According to DFT-PBEsol, Cd3InGa8 in #115 (remark: doubtful: the cell and its end members may not have kept one structure) has an alloy formation enthalpy from the Fd-3m parent compounds InGa2 and CdGa2 of -0.470 meV/atom.